{"compound": "Hf4FeCuP2", "space_group": "Pm", "system": "+3% uniaxial strain along [001], other dimensions held", "method": "r²SCAN", "density of electronic states g(E) within roughly 0.2 eV on either side of the Fermi level [states/eV per atom]": 0.569, "total energy per atom referenced to zero strain [meV per atom]": 11.25, "uniaxial normal stress (compression negative) [GPa]": 7.310}
{"compound": "tetragonal LaRe₂B₂", "space_group": "I4/mmm, tetragonal", "method": "HSE06", "density of electronic states g(E) within roughly 0.2 eV on either side of the Fermi level [states/eV per atom]": 0.319}
{"compound": "Ta2V4FeIr", "space_group": "Pm", "system": "-0.5% uniaxial strain along [010]", "method": "optPBE-vdW", "density of electronic states g(E) within roughly 0.2 eV on either side of the Fermi level [states/eV per atom]": 0.720}
{"compound": "B8 beryllium telluride", "system": "at 5 GPa", "method": "SCAN", "density of electronic states g(E) within roughly 0.2 eV on either side of the Fermi level [states/eV per atom]": 0.148}
{"compound": "Ta3W3Ti2", "space_group": "Immm", "system": "at 12 GPa", "method": "r²SCAN", "density of electronic states g(E) within roughly 0.2 eV on either side of the Fermi level [states/eV per atom]": 0.965}
{"compound": "Lu4AsTe3", "space_group": "Cmmm", "system": "at 1 GPa", "method": "HSE06", "density of electronic states g(E) within roughly 0.2 eV on either side of the Fermi level [states/eV per atom]": 0.314}
{"compound": "Ti3Cu2In3", "space_group": "P-62m", "system": "-0.8% biaxial strain in the (0001) plane", "method": "r²SCAN", "density of electronic states g(E) within roughly 0.2 eV on either side of the Fermi level [states/eV per atom]": 0.575, "spin polarization near EF [%]": -61.90, "maximum spin magnetic moment on a single atom [Bohr magnetons]": 0.276, "total energy per atom referenced to zero strain [meV per atom]": 1.111, "direction-averaged in-plane stress σip (positive for tension) [GPa]": -1.462}
{"compound": "orthorhombic Ni₃Sn", "space_group": "Pmmn, orthorhombic", "method": "rSCAN", "density of electronic states g(E) within roughly 0.2 eV on either side of the Fermi level [states/eV per atom]": 0.608}
{"compound": "Hf3B2N", "space_group": "P-3m1", "system": "+1.2% uniaxial strain along [0001]", "method": "PBEsol", "density of electronic states g(E) within roughly 0.2 eV on either side of the Fermi level [states/eV per atom]": 0.263, "total energy per atom referenced to zero strain [meV per atom]": 1.673, "uniaxial normal stress (compression negative) [GPa]": 3.414}
{"compound": "tetragonal Ba₂Pt₂Pd₂Sb₃", "space_group": "I4̄m2, tetragonal", "method": "vdW-DF2", "density of electronic states g(E) within roughly 0.2 eV on either side of the Fermi level [states/eV per atom]": 0.477}
{"compound": "YNi3B2", "space_group": "P6/mmm", "method": "PBEsol", "density of electronic states g(E) within roughly 0.2 eV on either side of the Fermi level [states/eV per atom]": 0.613, "shear modulus (VRH average) [GPa]": 98.85, "E_VRH [GPa]": 255.3, "elastic stiffness constant C11 [GPa]": 317.1, "elastic stiffness constant C12 [GPa]": 129.1, "elastic stiffness constant C13 [GPa]": 160.1}
{"compound": "monoclinic TiMoSe₄", "space_group": "Cm, monoclinic", "method": "r2SCAN+D3(BJ)", "density of electronic states g(E) within roughly 0.2 eV on either side of the Fermi level [states/eV per atom]": 0.542}
{"compound": "Ti2IrGa3", "space_group": "R-3m", "method": "r²SCAN", "density of electronic states g(E) within roughly 0.2 eV on either side of the Fermi level [states/eV per atom]": 0.603}
{"compound": "UCoP2", "space_group": "P4/nmm", "method": "PBEsol+SOC", "density of electronic states g(E) within roughly 0.2 eV on either side of the Fermi level [states/eV per atom]": 1.663, "maximum spin magnetic moment on a single atom [Bohr magnetons]": 0.957, "maximum absolute site-resolved orbital moment m_orb [Bohr magnetons]": 1.136}
{"compound": "tetragonal ScTa₂Ga₄", "space_group": "I4/mmm, tetragonal", "system": "on the lattice of ScV2Ga4", "method": "r²SCAN", "density of electronic states g(E) within roughly 0.2 eV on either side of the Fermi level [states/eV per atom]": 0.367, "shear modulus (VRH average) [GPa]": 113.0, "E_VRH [GPa]": 288.2, "elastic stiffness constant C11 [GPa]": 315.8, "elastic stiffness constant C12 [GPa]": 179.8, "elastic stiffness constant C13 [GPa]": 136.8}
{"compound": "rhombohedral Fe₂Sb₃", "space_group": "R3̄c, rhombohedral", "system": "+1.5% biaxial strain in the (0001) plane, other dimensions held", "method": "rVV10", "density of electronic states g(E) within roughly 0.2 eV on either side of the Fermi level [states/eV per atom]": 0.911, "spin polarization near EF [%]": -17.26, "maximum spin magnetic moment on a single atom [Bohr magnetons]": 0.890}